Relaxed structures from a DFT study of an ordered monolayer of the carboxylic acid C7H6O2 (R-COOH → RCOO* + ½ H2, R = phenyl) on bare Mo(110)

They can include metastable forms, forms that only their symmetry keeps from distorting, and reference structures, such as a clean host or a free molecule. Many lattices were held, and may come from another functional. Learned potentials proposed many of the starting structures, and made any amorphous part.

A slab (14 C, 10 H, 28 Mo and 4 O atoms), relaxed in rev-vdW-DF2 with the first 14 atoms held:
56
Lattice="-9.076 2.5671 0 -0.9076 -5.1342 0 0 0 30" pbc="T T F"
Mo -2.723 -3.851 1
Mo -9.076 -1.284 1
Mo -6.353 -1.284 1
Mo -3.63 -1.284 1
Mo -0.908 -1.284 1
Mo -7.261 1.283 1
Mo -4.538 1.284 1
Mo -7.261 -2.567 3.223
Mo -4.538 -2.567 3.223
Mo -1.815 -2.567 3.223
Mo -8.168 0 3.223
Mo -5.446 0 3.223
Mo -2.723 0 3.223
Mo 0 0 3.223
Mo -3.61 -1.265 5.444
Mo -0.926 -1.309 5.441
Mo -7.262 1.308 5.415
Mo -2.707 -3.861 5.479
Mo -5.453 -3.838 5.477
Mo -9.067 -1.296 5.472
Mo -6.364 -1.3 5.472
Mo -5.489 0.062 7.541
Mo -4.432 -2.599 7.592
Mo -8.118 0.032 7.58
Mo -9.054 2.515 7.59
Mo -1.814 -2.572 7.675
Mo -2.79 -0.109 7.68
Mo -7.251 -2.48 7.798
O -1.171 -3.922 9.317
O -5.715 -2.7 9.294
O -4.196 0.186 9.309
O -7.925 -1.112 9.381
C -4.803 -3.644 9.649
C -9.017 -1.903 9.611
H -0.761 -1.322 10.364
C -8.92 -2.808 10.789
C -4.162 -3.421 10.963
C -8.992 1.355 11.049
H -2.402 -0.263 11.063
H -4.885 -1.389 11.155
H -7.044 -1.97 11.439
C -7.806 -2.722 11.638
C -4.347 -2.204 11.643
C -2.529 0.687 11.582
C -8.871 0.501 12.141
H -0.564 -2.822 12.32
C -6.771 1.546 12.724
C -2.915 -4.272 12.862
C -3.854 -2.048 12.937
C -7.758 0.59 12.983
H -1.435 0.052 13.323
H -5.891 1.623 13.369
H -4.023 -1.106 13.463
C -3.135 -3.078 13.551
H -7.654 -0.097 13.826
H -2.741 -2.945 14.562

A slab (14 C, 10 H, 28 Mo and 4 O atoms), relaxed in rev-vdW-DF2 with the first 14 atoms held:
56
Lattice="-9.076 2.5671 0 -0.9076 -5.1342 0 0 0 30" pbc="T T F"
Mo -2.723 -3.851 1
Mo -9.076 -1.284 1
Mo -6.353 -1.284 1
Mo -3.63 -1.284 1
Mo -0.908 -1.284 1
Mo -7.261 1.283 1
Mo -4.538 1.284 1
Mo -7.261 -2.567 3.223
Mo -4.538 -2.567 3.223
Mo -1.815 -2.567 3.223
Mo -8.168 0 3.223
Mo -5.446 0 3.223
Mo -2.723 0 3.223
Mo 0 0 3.223
Mo -3.625 -1.298 5.434
Mo -0.939 -1.291 5.437
Mo -7.262 1.308 5.425
Mo -2.731 -3.853 5.496
Mo -9.069 -1.28 5.461
Mo -6.34 -1.295 5.468
Mo -4.536 1.276 5.477
Mo -5.44 0.027 7.542
Mo -1.782 -2.56 7.64
Mo -8.148 0.054 7.562
Mo -9.048 2.528 7.591
Mo -7.231 -2.499 7.678
Mo -4.535 -2.547 7.676
Mo -2.735 -0.044 7.687
O -1.056 -3.893 9.33
O -7.788 -1.199 9.332
C -8.925 -1.933 9.56
O -4.289 -2.712 9.727
O -2.897 0.232 9.787
C -4.021 -3.784 10.385
H -0.975 -0.869 10.542
C -7.946 2.176 10.627
H -6.728 -2.712 10.926
C -9.093 1.459 11.009
C -6.707 1.851 11.209
H -4.759 -1.667 11.848
C -3.99 -3.685 11.856
C -9 0.432 11.948
C -6.624 0.825 12.15
H -0.82 -2.702 12.22
H -2.33 -0.548 12.174
C -4.425 -2.498 12.473
C -7.765 0.107 12.518
H -5.656 0.593 12.604
C -2.646 0.378 12.651
H -7.694 -0.712 13.238
C -4.441 -2.397 13.86
C -2.625 0.5 14.038
H -4.799 -1.48 14.333
C -3.984 -3.459 14.647
H -2.266 -0.333 14.647
H -3.983 -3.373 15.736
